[r2SCAN+rVV10] NbCrP3 [Cm]: D_calc = 5.30 g/cc, signed distance to the hull of all other phases (positive above) = 158 meV/atom, cohesive energy = 4.79 eV atom⁻¹, DOS(E_F) = 0.26 per eV per atom
[r²SCAN] AuAl5Si4 [#51]: D_calc = 3.80 g/cc, signed distance to the hull of all other phases (positive above) = 143 meV/atom, cohesive energy = 4.01 eV atom⁻¹, DOS(E_F) = 0.24 per eV per atom
[r²SCAN] FeGaGe2 [#164]: D_calc = 6.68 g/cc, signed distance to the hull of all other phases (positive above) = 184 meV/atom, cohesive energy = 3.69 eV atom⁻¹, DOS(E_F) = 0.49 per eV per atom
[r²SCAN] Ge4O7 [#14]: D_calc = 5.77 g/cc, cohesive energy = 4.93 eV atom⁻¹
[r²SCAN] CsK3CdAsP [#160]: D_calc = 2.77 g/cc, signed distance to the hull of all other phases (positive above) = 16 meV/atom, cohesive energy = 2.01 eV atom⁻¹
[r2SCAN+U] MnO(OH) [#9]: D_calc = 3.92 g/cc, signed distance to the hull of all other phases (positive above) = 37 meV/atom; vs experiment: MnO(OH) (manganite, P21/c): density 4.33 g/cm³ (from specific gravity)
[r2SCAN+rVV10] Al2GeSb2 [#4]: D_calc = 4.41 g/cc, signed distance to the hull of all other phases (positive above) = 47 meV/atom, cohesive energy = 3.57 eV atom⁻¹
[r²SCAN] Na2La2TaV3O12 [#5]: D_calc = 6.12 g/cc, signed distance to the hull of all other phases (positive above) = 31 meV/atom, cohesive energy = 6.29 eV atom⁻¹
[r2SCAN+rVV10] ordered Cs1.75K0.25TlMnBr3Cl3 [#5]: D_calc = 4.40 g/cc, signed distance to the hull of all other phases (positive above) = 53 meV/atom, cohesive energy = 3.19 eV atom⁻¹
[r2SCAN+rVV10] HgGaTeI3 [#1]: D_calc = 5.54 g/cc, signed distance to the hull of all other phases (positive above) = 63 meV/atom, cohesive energy = 2.15 eV atom⁻¹
[r²SCAN] MoCrSi4 [#65]: D_calc = 5.73 g/cc, cohesive energy = 4.96 eV atom⁻¹, DOS(E_F) = 0.071 per eV per atom
[r²SCAN] post-spinel NaRu2O4: D_calc = 6.46 g/cc, signed distance to the hull of all other phases (positive above) = 6 meV/atom, cohesive energy = 4.87 eV atom⁻¹, DOS(E_F) = 0.28 per eV per atom
[r2SCAN+rVV10] IrWO5 [Pnma]: D_calc = 7.51 g/cc, signed distance to the hull of all other phases (positive above) = 250 meV/atom, cohesive energy = 5.83 eV atom⁻¹, DOS(E_F) = 0.25 per eV per atom
[r²SCAN] YScZrO5 [#14]: D_calc = 5.04 g/cc, signed distance to the hull of all other phases (positive above) = 21 meV/atom, cohesive energy = 7.33 eV atom⁻¹
[GGA-PBEsol] LiNiN [#187]: D_calc = 3.56 g/cc, signed distance to the hull of all other phases (positive above) = 242 meV/atom, DOS(E_F) = 0.54 per eV per atom
[r2SCAN+rVV10] SnGeSiS6 [#43]: D_calc = 3.15 g/cc, signed distance to the hull of all other phases (positive above) = 36 meV/atom, cohesive energy = 3.94 eV atom⁻¹
[r²SCAN] SrAlO2F [#113]: D_calc = 3.68 g/cc, signed distance to the hull of all other phases (positive above) = 140 meV/atom, cohesive energy = 5.86 eV atom⁻¹
[r2SCAN+rVV10] Ag3AsO4 [#218], spin-restricted: D_calc = 6.76 g/cc, cohesive energy = 3.76 eV atom⁻¹, DOS(E_F) = 0.014 per eV per atom; vs experiment: Ag3AsO4 (P-43n): density 6.66 g/cm³ (298 K)
[r2SCAN+rVV10] Te2S6 [#70], spin-restricted: D_calc = 3.18 g/cc, cohesive energy = 2.87 eV atom⁻¹
[r²SCAN] Zn2O [#4]: D_calc = 6.25 g/cc, signed distance to the hull of all other phases (positive above) = 27 meV/atom, cohesive energy = 2.99 eV atom⁻¹, DOS(E_F) = 0.08 per eV per atom
[r²SCAN] YMn2Cm2O4NBr2 [P-4m2]: D_calc = 7.28 g/cc, cohesive energy = 5.53 eV atom⁻¹
[r2SCAN+D4] CdAlBiSe [#156]: D_calc = 5.89 g/cc
[r2SCAN+U] Y2AgNiO5 [#143]: D_calc = 5.88 g/cc, signed distance to the hull of all other phases (positive above) = 63 meV/atom, DOS(E_F) = 0.10 per eV per atom
[r²SCAN] TiCr2Ir3 [#12]: D_calc = 14.34 g/cc, signed distance to the hull of all other phases (positive above) = 21 meV/atom, cohesive energy = 6.01 eV atom⁻¹, DOS(E_F) = 0.69 per eV per atom
[r2SCAN+U] La2CuNiO5 [#13]: D_calc = 6.80 g/cc, signed distance to the hull of all other phases (positive above) = 71 meV/atom
[r²SCAN] SrFe6Sb [#187]: D_calc = 6.94 g/cc, signed distance to the hull of all other phases (positive above) = 593 meV/atom, cohesive energy = 3.74 eV atom⁻¹, DOS(E_F) = 0.73 per eV per atom
[r²SCAN] SrGa2GeSiO8 [#15]: D_calc = 4.00 g/cc, signed distance to the hull of all other phases (positive above) = 24 meV/atom, cohesive energy = 5.45 eV atom⁻¹
[r2SCAN+U] LaMnF6 [Cmcm]: D_calc = 4.52 g/cc, signed distance to the hull of all other phases (positive above) = 68 meV/atom
[r2SCAN+rVV10] Sc2SiSe5 [#2]: D_calc = 3.80 g/cc, signed distance to the hull of all other phases (positive above) = 111 meV/atom, cohesive energy = 4.66 eV atom⁻¹
[r²SCAN] ScNbO3 [#29]: D_calc = 5.39 g/cc, signed distance to the hull of all other phases (positive above) = 11 meV/atom, cohesive energy = 7.04 eV atom⁻¹
[r²SCAN] K3OsNb2O6(BO3)2 [Amm2]: D_calc = 4.56 g/cc, signed distance to the hull of all other phases (positive above) = 14 meV/atom, cohesive energy = 5.91 eV atom⁻¹
[r²SCAN] BCN [#10]: D_calc = 3.50 g/cc, signed distance to the hull of all other phases (positive above) = 167 meV/atom; vs experiment: BCN (hexagonal): density 2.257 g/cm³ (powder, X-ray density, sample 1 of 3, X-ray diffraction)